DFT results

La3BiO6 in R-3, No. 148 by r²SCAN+rVV10 -> formation enthalpy -3.09 eV per atom
Ir8Zn4GaSi3 in P4/mmm by r2SCAN -> formation enthalpy -0.46 eV per atom
LiZn3InS5 in P1, No. 1 by r²SCAN+rVV10 -> formation enthalpy -1.02 eV per atom
paolovite (Pd2Sn) by r2SCAN -> formation enthalpy -0.53 eV per atom